DFT results

## cubic Y₂O₃, Hf-O pair (Hf_Y–Oᵢ), charge -2, C1 symmetry, local vibrational mode: the 2nd highest of 3
DFT (r2SCAN) results
remark: may lie within the host's longitudinal optical band
share of the mode's kinetic energy (on an O 2.50 Å from the defect's O): 0.33
share of the mode's kinetic energy (on the defect's O): 0.17
share of the mode's kinetic energy (on a nearby O): 0.11
share of the mode's kinetic energy (on an O 2.53 Å from the defect's O): 0.07
share of the mode's kinetic energy (on an O 2.65 Å from the defect's O): 0.04
share of the mode's kinetic energy (on an O 2.72 Å from the defect's O): 0.03

## HfZrO₄ (space group Pc), C-Y pair (C_O–Y_Zr), polar orthorhombic phase, Hf and Zr in alternate (001) planes, charge -1, at a 4-fold site of O, C1 symmetry, local vibrational mode: the only one, an asymmetric Hf-C-Zr stretch
DFT (r2SCAN) results
share of the mode's kinetic energy (on the defect's C): 0.84

## baddeleyite-type HfO₂, Ti-H pair (Ti_Hf–Hᵢ), charge 0, C1 symmetry, local vibrational mode: the highest of 3, mainly a stretch of O-H
DFT (r2SCAN) results
share of the mode's kinetic energy (on the defect's H): 0.94
share of the mode's kinetic energy (on an O 0.98 Å from the defect's H): 0.06

## zinc-blende GaAs (space group F-43m), C on As's site next to a vacancy of As, charge +2, Cs symmetry, local vibrational mode: the 2nd highest of 3
DFT (r2SCAN) results
share of the mode's kinetic energy (on the defect's C): 0.94
share of the mode's kinetic energy (on a Ga 2.05 Å from the defect's C, the higher in share of 2 such): 0.03
share of the mode's kinetic energy (on a Ga 2.05 Å from the defect's C, the lower in share of 2 such): 0.03
angle of the motion from a ⟨110⟩ direction (for the defect's C): 0 degrees

## wurtzite GaN (space group P63mc), S on N's site next to Zn on Ga's site, charge 0, Cs symmetry, local vibrational mode: the 3rd highest of 3, in a phonon gap
DFT (r2SCAN) results
share of the mode's kinetic energy (on the defect's S): 0.73
share of the mode's kinetic energy (on a Zn 2.26 Å from the defect's S): 0.07
share of the mode's kinetic energy (on a Ga 2.24 Å from the defect's S): 0.06
share of the mode's kinetic energy (on a Ga 2.23 Å from the defect's S, the higher in share of 2 such): 0.05
share of the mode's kinetic energy (on a Ga 2.23 Å from the defect's S, the lower in share of 2 such): 0.05
angle of the motion from the c axis (for the defect's S): 67 degrees

## zinc-blende InP (space group F4̄3m), B-H pair (B_In–Hᵢ), charge -1, C3v symmetry, local vibrational mode: the 5th highest of 7 found about its light atoms, mostly of atoms other than the defect's H and B, degenerate, in a phonon gap
DFT (r2SCAN) results
remark: the defect has a further local mode, which wasn't calculated
share of the mode's kinetic energy (on a P 2.07 Å from the defect's B, the highest in share of 3 such): 0.18
share of the mode's kinetic energy (on a nearby P, the highest in share of 3 such): 0.13
share of the mode's kinetic energy (on a nearby P, the 2nd highest in share of 3 such): 0.11
share of the mode's kinetic energy (on a P 2.07 Å from the defect's B, the 2nd highest in share of 3 such): 0.10
share of the mode's kinetic energy (on a nearby P, the 3rd highest in share of 3 such): 0.07
share of the mode's kinetic energy (on a P 2.07 Å from the defect's B, the 3rd highest in share of 3 such): 0.06

## rutile SnO₂ (space group P4₂/mnm), Ga-H pair (Ga_Sn–Hᵢ), charge 0, Cs symmetry, local vibrational mode: the 4th highest of 4, mostly of atoms other than the defect's H, in a phonon gap
DFT (r2SCAN) results
share of the mode's kinetic energy (on an O 0.98 Å from the defect's H): 0.53
share of the mode's kinetic energy (on a nearby O, the higher in share of 2 such): 0.09
share of the mode's kinetic energy (on a nearby O, the lower in share of 2 such): 0.09
share of the mode's kinetic energy (on a nearby Ga): 0.03

## HfSiO4 (space group I41/amd), P on Si's site next to Si on Hf's site, charge +1, Cs symmetry, local vibrational mode: the highest of 2
DFT (r2SCAN) results
remark: the structure may be metastable in r2SCAN; may lie within the host's longitudinal optical band
share of the mode's kinetic energy (on the defect's P): 0.35
share of the mode's kinetic energy (on an O 1.51 Å from the defect's P, the higher in share of 2 such): 0.27
share of the mode's kinetic energy (on an O 1.51 Å from the defect's P, the lower in share of 2 such): 0.26
angle of the motion from the c axis (for the defect's P): 90 degrees

## w-AlN, H-N pair (Hᵢ–Nᵢ), charge +1, C1 symmetry, local vibrational mode: the 2nd highest of 4, a bend or wag of H across its bond to N
DFT (r2SCAN) results
share of the mode's kinetic energy (on the defect's H): 0.88
share of the mode's kinetic energy (on an N 1.35 Å from the defect's N): 0.07
share of the mode's kinetic energy (on the defect's N): 0.04
angle of the motion from the c axis (for the defect's H): 51 degrees

## 4H-SiC (space group P63mc), Ti on Si's site next to interstitial C, 4H polytype, charge -1, Cs symmetry, local vibrational mode: the 3rd highest of 3, mostly of atoms other than the defect's C, in a phonon gap
DFT (r2SCAN) results
share of the mode's kinetic energy (on a nearby C): 0.34
share of the mode's kinetic energy (on a C 1.38 Å from the defect's C): 0.23
share of the mode's kinetic energy (on a Ti 1.92 Å from the defect's C): 0.07
share of the mode's kinetic energy (on a nearby Si, the higher in share of 2 such): 0.07
share of the mode's kinetic energy (on a nearby Si, the lower in share of 2 such): 0.07
share of the mode's kinetic energy (on the defect's C): 0.05

## zinc-blende AlAs, Be-vacancy pair (Be_Al–Va_As), charge +2, C3v symmetry, local vibrational mode: the 2nd highest of 2 found about its light atoms, in a phonon gap
DFT (r2SCAN) results
share of the mode's kinetic energy (on the defect's Be): 0.80
angle of the motion from a ⟨111⟩ direction (for the defect's Be): 0 degrees

## ZrSiO4 (space group I41/amd), interstitial H next to interstitial H, charge 0, C2 symmetry, local vibrational mode: the 2nd highest of 2, mainly a rattling of the whole H2 molecule
DFT (r2SCAN) results
share of the mode's kinetic energy (on one of the defect's two H): 0.47
share of the mode's kinetic energy (on the other of the defect's two H): 0.46
angle of the motion from the c axis (for one of the defect's two H): 84 degrees

## monoclinic Ga₂O₃, C-N pair (C_O–N_O), charge +1, at a 3-fold site of O, C1 symmetry, local vibrational mode: the highest of 2, mainly a stretch of N-C
DFT (r2SCAN) results
share of the mode's kinetic energy (on the defect's C): 0.55
share of the mode's kinetic energy (on the defect's N): 0.44

## 2H-WSe₂ (space group P6₃/mmc), N-Re pair (N_Se–Re_W), 2H polytype, at the measured lattice, charge 0, Cs symmetry, local vibrational mode: the 3rd highest of 4, mainly a stretch of Re-N
DFT (r2SCAN) results
share of the mode's kinetic energy (on the defect's N): 0.96
share of the mode's kinetic energy (on a Re 2.04 Å from the defect's N): 0.02
angle of the motion from the c axis (for the defect's N): 42 degrees

## hexagonal La₂O₃, Zr-H pair (Zr_La–Hᵢ), charge +2, C1 symmetry, local vibrational mode: the highest of 3 found about its light atoms, mainly a stretch of O-H
DFT (r2SCAN) results
remark: the structure may be metastable in r2SCAN; further local modes may be missing
share of the mode's kinetic energy (on the defect's H): 0.94
share of the mode's kinetic energy (on an O 0.99 Å from the defect's H): 0.06
angle of the motion from the c axis (for the defect's H): 51 degrees

## 2H-MoS₂ (space group P6₃/mmc), F-H pair (F_S–Hᵢ), 2H polytype, at the measured lattice, charge -1, Cs symmetry, local vibrational mode: the 4th highest of 4, in a phonon gap
DFT (r2SCAN) results
share of the mode's kinetic energy (on the defect's F): 0.53
share of the mode's kinetic energy (on a Mo 1.84 Å from the defect's H, the higher in share of 2 such): 0.07
share of the mode's kinetic energy (on a Mo 1.84 Å from the defect's H, the lower in share of 2 such): 0.06
share of the mode's kinetic energy (on a Mo 2.06 Å from the defect's F): 0.03
angle of the motion from the c axis (for the defect's F): 56 degrees

## C (space group Fd3̄m), interstitial C, charge -2, Cs symmetry, local vibrational mode: the 3rd highest of 3 found about its light atoms
DFT (r2SCAN) results
remark: the structure may be metastable in r2SCAN
share of the mode's kinetic energy (on the defect's C): 0.44
share of the mode's kinetic energy (on a C 1.44 Å from the defect's C): 0.20
share of the mode's kinetic energy (on a C 1.45 Å from the defect's C): 0.18
angle of the motion from a ⟨110⟩ direction (for the defect's C): 1 degrees